{"formula": "perovskite barium hafnium sulfide", "case": "temperature: 100", "xc": "Boltzmann equation in PBEsol", "directionally averaged lattice thermal conductivity κl at 100 K from the phonon BTE with PBEsol force constants [W m⁻¹ K⁻¹]": 4.92, "smallest principal value of the PBEsol BTE lattice thermal conductivity tensor at 100 K [W m⁻¹ K⁻¹]": 4.35, "ratio of highest to lowest directional lattice thermal conductivity at 100 K from the Boltzmann transport equation with PBEsol": 1.20, "average fractional linewidth Γ/ω at T = 100 K from the phonon BTE with PBEsol force constants [%]": 1.20, "relative contribution of phonon coherences to the lattice thermal conductivity at 100 K (BTE, PBEsol) [%]": 3.75}